Computed values

An O atom (bonded to 3 Ga; 2.77 Å from the defect) at an O vacancy holding one H (charge +1; as H on metal; the missing O was bonded to 3 Ga; nearest metals Ga at 1.9 Å, Ga at 2.0 Å, Ga at 2.1 Å, Ga at 3.0 Å and Ga at 3.5 Å) in amorphous Ga-Zn oxide (Ga:Zn = 5:1) was studied in r2SCAN (remark: such values missed their lab check; a learned potential made the glass), where its oxygen-17 quadrupolar coupling C_Q equals 5.15 MHz and its asymmetry parameter of the nuclear quadrupole interaction equals 0.19.
polar orthorhombic (Pca21) HfO2 with Ca on 6.25% of the cation sites and compensating vacancies on 3.12% of the O sites ((001) film at 0% biaxial strain, one quasi-random Hf30Ca2O62 cell, uniform polarization reversal with oxygen crossing the cation planes, through Pbcm) was studied in r2SCAN+rVV10, where its mean anion displacement relative to the cations equals 0.696 Å and its average effective charge carried by an anion during switching equals -2.00 e.
Within r2SCAN, Be on Sc's site in Al3Sc in Pm-3m is found to have a q_Bader(Be) of 0.41 e, a μ(Be) of 0 Bohr magnetons, a relaxation volume ΔV_rel of -5.8 Å³ and a minimum Be-Al distance of 2.76 Å.
a substrate-free HfO2 film 8 cation layers thick, cut parallel to the (101) plane of the tetragonal P42/nmc crystal (indexed on a 3.6 × 3.6 × 5.2 Å cell, with 4 × (O replaced by 2 F) on each face per 45 Å² cell) was studied in one-shot HSE06 on r2SCAN+rVV10 orbitals and geometries (remark: not checked against measurements; it may have no barrier to the lower form; only metastable; the k-mesh can miss a band edge), where its IE (higher-E_vac face) equals 10.49 eV, its ionization energy (IE) on the side with the lower vacuum energy equals 10.45 eV, its electron affinity (E_vac − EC), higher-E_vac face equals 4.28 eV and its χ (surface with lower E_vac) equals 4.24 eV.
The reaction O-H* + SiMe4 → O-SiMe3* + CH4 (first ligand exchange) on α-cristobalite SiO2(101) with 4.9 single silanols per nm² (1.63 nm² cell) was studied in transition-state theory on rev-vdW-DF2//r2SCAN+rVV10 (remark: r2SCAN+rVV10 missed its lab check on barriers), where its log10(k/s⁻¹) from the adsorbed state at 300 °C equals -3.4 and its log10(k/s⁻¹) from the adsorbed state at 400 °C equals -1.2.
Within HSE06 on r2SCAN geometries, an O atom (bonded to 2 Ga and 1 Zn; 3.51 Å from the defect) at an O vacancy (charge +2; the missing O was bonded to 1 Ga and 2 Zn; nearest metals Zn at 2.4 Å, Zn at 2.5 Å, Ga at 3.0 Å, Zn at 3.1 Å and Ga at 3.3 Å) in amorphous In-Ga-Zn oxide (In:Ga:Zn = 1:1:2) (remark: such values missed their lab check; a learned potential made the glass) is found to have an oxygen-17 quadrupolar coupling C_Q of 4.37 MHz.
Ir(C2H4)2Cp adsorbed on Ir(211) precovered with 7.7 O per nm² (1.82 nm² cell) was studied in optB88-vdW//rev-vdW-DF2 (remark: the same calculation in rev-vdW-DF2 missed its lab check on clean surfaces; it binds differently on the clean surface), where its change in E_ads with respect to the pristine surface (positive = less strongly bound) equals 2.55 eV.
Sn on Ga's site next to a vacancy of In in InGaZnO4 in P2/m (with its cations ordered, on the In site with 6 O neighbours at a mean 2.19 Å, net spin 2 μB at charge +2 and 1 μB at charge +1) was studied in HSE06 (remark: the same atoms are lower as another defect; from an extrapolated curve; such values missed their lab check), where its Franck–Condon shift dFC in charge state +2, from the geometry of charge state +1 equals 1.03 eV and its Huang–Rhys factor on the q = +2 potential energy surface, starting from the q = +1 structure equals 32.
The etch step (*N)2(*NH)GaBr → the surface without it + GaBr(g) (GaBr leaving; once the site has reacted with 1 HBr) on bare GaN(10-10) (0.99 nm² cell) was studied in r2SCAN+rVV10, where its outward dipole difference per cell, μ_final − μ_initial, between the surfaces after and before the step, with any gaseous product desorbed equals 0.44 e Å.
An F atom (bonded to S; one of 2 alike) of intact adsorbed SF4 on Ru(0001) slab with an ordered (2×2) overlayer of O adatoms in threefold hcp positions (¼ monolayer) (coverage 0.99 per nm²) was studied in r2SCAN ΔSCF on r2SCAN+rVV10 geometries (remark: its lab check passed, but had no case like this; at best metastable, as a reacted form is lower; a bond of the surface opens), where its F 1s core-level binding energy (CLBE, Fermi-level reference, aligned to one measured peak) equals 684.82 eV.
a single Nb atom adsorbed on Pt(111) was studied in r2SCAN+rVV10 (remark: the program warned about an electronic state), where its d(ad–Pt), shortest, most stable site equals 2.36 Å, its height above the topmost atom of the clean surface at the most stable adsorption site equals 1.66 Å, its net atomic charge from Bader analysis at the most stable site equals 1.39 e, its adatom local spin magnetic moment, magnitude, by Hirshfeld analysis at the energetically most favorable site equals 0.00 Bohr magnetons and its E_hcp − E_fcc equals 0.052 eV.
An O atom (bonded to 2 In and 2 Zn at 1.93 to 2.22 Å) in amorphous In-Ga-Zn oxide (In:Ga:Zn = 2:1:3) (defect-free, quenched sample 3) was studied in r2SCAN with semicore states (remark: such values missed their lab check; a learned potential made the glass), where its oxygen-17 quadrupolar coupling C_Q equals 1.87 MHz.
Within HSE06, an O vacancy with added Cl near the interface of HfO2/SiO2 on Si(001) (0.1 Å into the amorphous SiO2 from interface 1, the upper (001) face of Si against SiO2) (remark: one site in one model; one charge is only metastable; the passivant doesn't stay bonded at the defect; its depth differs with its charge; this method missed its lab check) is found to have a trap energy ET − EV for the +1/-1 transition, referenced to the Si valence band of -0.58 eV.
Within r2SCAN+rVV10, zinc-doped wurtzite BeO (25% of cation sites) (stress-free, one quasi-random Be36Zn12O48 cell, lowest unconstrained path found for polarization reversal in 48 formula units) is found to have an average volume per cation in the transition-state structure of 16.22 Å³, a lattice parameter ratio c/a of the transition-state structure of 1.661 and a theoretical bandgap (at the transition state) of 4.49 eV.
A substitutional Rh impurity at the Hf site in HfZrO4 (HZO) in No. 7 (polar orthorhombic phase, Hf and Zr in alternate (001) planes, charge -2, spin 1/2, about C1 symmetry, nucleus: O with 2 Zr at 2.14 to 2.22 Å, 1 Rh at 2.15 Å and 1 Hf at 2.22 Å, 2.15 Å from the atom with the most spin) was studied in r2SCAN on HSE06 geometries (remark: in a test radical the isotropic part was over 25% off the all-electron value), where its ¹⁷O isotropic hyperfine coupling constant equals -8.63 MHz and its axial component of the ¹⁷O hyperfine tensor, (A∥ − A_iso)/2 equals -0.97 MHz.
Within HSE06, a substitutional Sr impurity at the Al site in wurtzite aluminum nitride (charge +1, spin 1, about Cs symmetry, nucleus: N with 4 Al at 1.86 to 1.91 Å, 2.77 Å from the atom with the most spin, mean of 2 alike) is found to have a principal component of A(¹⁴N) with the smallest absolute value of 0.54 MHz, a ¹⁴N principal hyperfine coupling constant (middle by magnitude) of 0.54 MHz, a principal ¹⁴N hyperfine coupling constant of largest magnitude of 5.51 MHz and a core polarisation term of the ¹⁴N isotropic HFCC of -1.56 MHz.
Within HSE06 on r2SCAN+rVV10 geometries, an unsupported (001) nanosheet comprising 6 cationic layers of m-ZrO2 (P21/c) (with 3 H2O taken up on each face per 27 Å² cell) (remark: the same calculation in r2SCAN+rVV10 missed its lab check) is found to have a specific surface energy (mean of both faces, relative to the crystal and free H2O at 0 K) of -0.19 J/m^2.
Within r2SCAN, K on W's site in amorphous Ru46W28N26 (mean over sites) (remark: a learned potential made the glass) is found to have a QTAIM charge of K of 0.65 e, an atomic volume of K from Bader analysis of 13.8 Å³, a magnetic moment per K atom of 0 Bohr magnetons and a minimum interatomic distance to K of 2.45 Å.
The ligand transfer F* + SiCl2(CH3)2 → Cl* + SiFCl(CH3)2, which hands Cl to a top Zr atom (originally bonded to 6 F) on amorphous form of ZrF4 (1.39 nm² cell) was studied in r2SCAN+rVV10 (remark: this method missed its lab check on barriers; one site of one small amorphous model), where its Ea from the adsorbed state equals 0.70 eV, its transition-state energy relative to the separated reactants equals 0.10 eV, its reverse barrier height referenced to the adsorbed products equals 1.00 eV and its overall barrier including desorption (largest rise from any state to a later one) equals 0.70 eV.
Within r2SCAN, a Ga atom (bonded to 4 O; 2.66 Å from the defect) at an O vacancy with one H 2.0 Å away (charge -1; as H on metal; the missing O was bonded to 2 Ga and 2 Zn; the metals nearest to the vacant site are Ga at 1.5 Å, Zn at 1.6 Å, Ga at 2.0 Å, Zn at 2.7 Å and Zn at 2.8 Å) in amorphous ternary oxide containing gallium and zinc in a mole ratio of 2 to 1 (remark: such values missed their lab check; a learned potential made the glass; metals trap two of the electrons; the sign means little, as η is near 1) is found to have a gallium-71 quadrupolar coupling C_Q of -11.9 MHz and an asymmetry parameter of the nuclear quadrupole interaction of 0.92.
Mn on C's site in C in Fd-3m (charge +1, spin 1, about C3v symmetry, nucleus: C with 3 C at 1.51 Å and 1 Mn at 1.77 Å, 1.77 Å from the atom with the most spin, mean of 4 alike) was studied in PBEsol on HSE06 geometries, where its isotropic ¹³C hyperfine coupling constant equals -13.3 MHz, its b(¹³C) (where A∥ = a + 2b) equals -0.40 MHz and its net spin within the atom's Voronoi cell equals -0.025 electrons.
the pre-reaction complex of the gas-phase ligand exchange TiH3Cl + BH3 → TiH4 + BH2Cl (singlet) was studied in r2SCAN-D4//ωB97X-D3(BJ) (remark: not checked against measurements), where its 298 K enthalpy referenced to the isolated reactants equals -257.5 kJ/mol.
C on O's site next to Mg on Ga's site in beta-Ga2O3 in C2/m (charge +2, spin 1/2, on the O site with 3 Ga at a mean 1.91 Å and the Ga site with 6 O at a mean 2.00 Å, about C1 symmetry, nucleus: O with 1 C at 1.37 Å and 2 Ga at 1.94 to 2.19 Å, 1.37 Å from the atom with the most spin) was studied in HSE06, where its ¹⁷O principal hyperfine coupling constant (smallest in magnitude) equals 5.74 MHz, its intermediate-magnitude principal value of the ¹⁷O hyperfine tensor equals 7.39 MHz, its oxygen-17 hyperfine interaction tensor eigenvalue farthest from zero equals -38.7 MHz and its core correction A1c to the ¹⁷O Fermi-contact hyperfine coupling equals 10.5 MHz.
An O atom (neighbours Zn at 1.97 Å (which has 4 O), Zn at 2.01 Å (4 O), Zn at 2.01 Å (4 O), Zn at 2.10 Å (4 O); 2.02 Å from the defect) at an O vacancy (charge +2; the missing O was bonded to 4 Zn; nearest metals Zn at 1.9 Å, Zn at 2.0 Å, Zn at 2.1 Å, Zn at 2.9 Å and Zn at 3.3 Å) in amorphous ternary oxide containing indium and zinc in a mole ratio of 1 to 5 was studied in r2SCAN (remark: not checked against measurements; a learned potential made the glass; without the cell's charged background, about 0.2 eV higher per unit of positive charge; with the core hole its sign may differ), where its O 1s BE shift (initial state only) vs. mean O BE of the defect-free film equals 0.58 eV and its initial-state O 1s core-level binding energy shift relative to the same atom in the defect-free structure equals 0.45 eV.